| formula | space group | case | theory | remark | substitution energy E_sub [eV] |
|---|---|---|---|---|---|
| Hf2NbS3Te3 | P3m1 | Bi substituting for Nb, 1 in 4 | r2SCAN+D3(BJ) | - | 2.08 |
| TeO3 | P6322 | vanadium substituting for tellurium, 1-in-12 replacement | hybrid DFT (HSE06) | doubtful: it includes the strain energy of another functional's geometry | -2.30 |
| ramsdellite-type TiO2 | - | copper substituting for titanium (Cu_Ti), 1-in-8 replacement | DFT (PBEsol) | - | 9.57 |
| Ag2HgSiS4 | Pmn21 | indium substituting for mercury (In_Hg), 1-in-4 replacement | WC | doubtful: it includes the strain energy of another functional's geometry | 0.42 |
| LaTaGe | P4/nmm | gallium substituting for germanium (Ga_Ge), 1-in-8 replacement | r2SCAN+SOC | doubtful: it includes the strain energy of another functional's geometry | 0.86 |
| A15 Zr3Au | - | palladium substituting for gold (Pd_Au), 1-in-8 replacement | DFT (PBEsol) | - | 0.33 |
| Ni2SiO4 spinel | - | carbon substituting for nickel (C_Ni), 1-in-16 replacement | BEEF-vdW | doubtful: it includes the strain energy of another functional's geometry | 4.71 |
| tialite (Al2TiO5) | - | sulfur substituting for oxygen (S_O) (next to 2 Al and 1 Ti), 1-in-30 replacement | DFT (r2SCAN) | - | 4.80 |
| Cs4AuHCl2 | P2/m | iodine substituting for chlorine (I_Cl) (site 1 of 2), 1-in-8 replacement | DFT (PBEsol) | - | 0.65 |
| MgY3Zn4 | R-3m | manganese substituting for magnesium (Mn_Mg), 1-in-4 replacement | hybrid DFT (HSE06) | doubtful: it includes the strain energy of another functional's geometry | 0.40 |
| MgNb4O10 | P1 | titanium substituting for niobium (Ti_Nb) (site 4 of 4), 1-in-8 replacement | TPSS | doubtful: it includes the strain energy of another functional's geometry | -1.18 |
| Ni13Cu3 | Amm2 | cobalt substituting for nickel (Co_Ni) (site 2 of 7), 1-in-26 replacement | DFT (LDA) | doubtful: it includes the strain energy of another functional's geometry | 0.07 |
| MgHg3Se2Te2 | Pmm2 | aluminum substituting for mercury (Al_Hg) (next to 2 Se and 2 Te), 1-in-12 replacement | BEEF-vdW | doubtful: it includes the strain energy of another functional's geometry | -0.99 |
| TiNbWAl9 | Cm | hafnium substituting for niobium (Hf_Nb), 1-in-5 replacement | PET-OMat-S (machine-learned potential) | - | 0.26 |
| A15 Nb3Sn | - | calcium substituting for tin (Ca_Sn), 1-in-8 replacement | DFT (LDA) | doubtful: it includes the strain energy of another functional's geometry | 3.27 |
| Mg3Cd3Se2Te4 | P3m1 | In substituting for Mg (site 2 of 3), 1 in 9 | PET-MAD-S 1.6 (machine-learned potential) | - | 1.81 |
| CoPtSe4 | - | gallium substituting for cobalt (Ga_Co) in a sheet, 1-in-6 replacement | DFT (LDA) | doubtful: it includes the strain energy of another functional's geometry | -0.16 |
| HgZnSe2 | I-42d | copper substituting for mercury (Cu_Hg), 1-in-10 replacement | DFT (PBEsol) | - | 0.58 |
| Ta2NbMo2S10 | P1 | nitrogen substituting for sulfur (N_S) (site 5 of 10), 1-in-20 replacement | r2SCAN+rVV10+SOC | doubtful: it includes the strain energy of another functional's geometry | 1.40 |
| Hf3Ge2 | P4/mbm | Cr substituting for Ge, 1 in 12 | r2SCAN+rVV10 | doubtful: it includes the strain energy of another functional's geometry | 3.18 |
| Ti3Si | Cmcm | arsenic substituting for silicon (As_Si), 1-in-8 replacement | DFT (r2SCAN) | doubtful: the cells may differ in a second way, such as a distortion that only some of them made, so their differences needn't come from the stated change | -0.62 |
| CaRuO4 | I41/amd | iridium substituting for ruthenium (Ir_Ru), 1-in-8 replacement | hybrid DFT (HSE06) | doubtful: two programs disagree under PBEsol | 2.17 |
| Ga2AlAs3 | R3 | germanium substituting for aluminum (Ge_Al) (site 1 of 2), 1-in-8 replacement | MACE-MPA-0 (machine-learned potential) | - | 1.08 |
| Cd7Se6Te | R3m | Ag substituting for Cd (site 5 of 7), 1 in 21 | BEEF-vdW | doubtful: it includes the strain energy of another functional's geometry | 1.67 |
| Hf2MnCo3 | R-3m | copper substituting for cobalt (Cu_Co), 1-in-12 replacement | DFT (PBEsol) | - | 0.58 |
| MgRh4Zn2In | P4/mmm | cadmium substituting for magnesium (Cd_Mg), 1-in-4 replacement | r2SCAN+SOC | - | 0.93 |
| Ca2PdAl3 | R-3m | indium substituting for aluminum (In_Al), 1-in-12 replacement | DFT (r2SCAN) | - | 0.00 |
| arsenopyrite-type IrN2 | - | boron substituting for nitrogen (B_N) (site 1 of 2), 1-in-24 replacement | PET-MAD-S 1.6 (machine-learned potential) | - | -0.40 |
| Pt5InGe | P4/mmm | Ag substituting for Pt (12-fold site), 1 in 20 | DFT (PBEsol) | - | 0.06 |
| TiMoAl4 | I-4m2 | vanadium substituting for molybdenum, 1-in-4 replacement | OFR2 | doubtful: it includes the strain energy of another functional's geometry | -0.15 |
| YbZn11 | I41/amd | cadmium substituting for zinc (Cd_Zn) (site 1 of 3), 1-in-22 replacement | hybrid DFT (HSE06) | doubtful: it includes the strain energy of another functional's geometry | 0.00 |
| YCo2AlC | Cmcm | copper substituting for cobalt (Cu_Co), 1-in-12 replacement | BEEF-vdW | doubtful: it includes the strain energy of another functional's geometry | 0.72 |